First-principles data

According to harmonic transition-state theory on optB88-vdW//rev-vdW-DF2, the reaction Rh(cyclo[CH2CHCHCHCHCH])(EtCp)* → Rh(EtCp)* + cyclo[CH2CHCHCHCHCH]* on Rh(100) (remark: the same calculation in rev-vdW-DF2 missed its lab check on barriers; an adsorbate's ring lies on the surface, and has nearly left its metal; the barrier may be far too high, as the path may not begin at the reactant's lowest pose) has a log10 of the forward rate constant in s⁻¹ (200 °C) of 4.4, a log10 of the forward rate constant in s⁻¹ (300 °C) of 5.9 and a log10 of the forward rate constant in s⁻¹ (400 °C) of 6.9.
According to DFT (PBEsol), a vacancy–Pt defect pair (V_W–Pt_W) in W (wolfram) (most stable configuration on the diffusion path) (remark: this method missed its lab check) has a lowest principal value of the elastic dipole (positive if it expands the crystal) of -15.8 eV, a middle principal value of the elastic dipole (positive if it expands the crystal) of -12.2 eV and a highest principal value of the elastic dipole (positive if it expands the crystal) of -12.2 eV.